{"compound": "amorphous InGaZnO4", "system": "In atom (bonded to 4 O and 1 H; to 5 O without the defect; 2.00 Å from the defect) at interstitial H (charge -1; as H on metal; nearest metals Ga at 1.8 Å, In at 2.0 Å, Zn at 2.3 Å, Ga at 2.9 Å and In at 3.2 Å)", "method": "HSE06 on r²SCAN geometries", "remark": "such values missed their lab check, which had only other elements; a learned potential made the glass; usually not the lowest form at this charge; includes a lasting rearrangement of the glass", "quadrupole coupling C_Q of ¹¹⁵In [MHz]": 300}
{"compound": "amorphous indium gallium zinc oxide with an atomic ratio of In:Ga:Zn = 2:2:1", "system": "In atom (bonded to 6 O at 2.09 to 2.30 Å), quenched, defect-free, sample ID 8", "method": "LAK on r²SCAN geometries", "remark": "such values missed their lab check, which had only other elements; a learned potential made the glass", "quadrupole coupling C_Q of ¹¹⁵In [MHz]": -192}
{"compound": "amorphous indium gallium zinc oxide with an atomic ratio of In:Ga:Zn = 3:1:2", "system": "In atom (bonded to 5 O; 3.96 Å from the defect) at interstitial H (charge -1; as a hydroxyl; nearest metals In at 2.7 Å, In at 2.8 Å, In at 2.8 Å, Ga at 2.9 Å and Zn at 3.3 Å)", "method": "HSE06 on r²SCAN geometries", "remark": "such values missed their lab check, which had only other elements; a learned potential made the glass; it may ionize in a larger cell; metals trap two of the electrons, and in HSE06 such forms are almost never as stable as charge +1", "quadrupole coupling C_Q of ¹¹⁵In [MHz]": 279}
{"compound": "In2O3 in the amorphous phase", "system": "In atom (bonded to 6 O; 3.40 Å from the defect) at interstitial H (charge -1; as H on metal; nearest metals In at 1.8 Å, In at 2.0 Å, In at 2.2 Å, In at 3.0 Å and In at 3.4 Å)", "method": "LAK on r²SCAN geometries", "remark": "such values missed their lab check, which had only other elements; a learned potential made the glass; usually not the lowest form at this charge; includes a lasting rearrangement of the glass", "quadrupole coupling C_Q of ¹¹⁵In [MHz]": -154}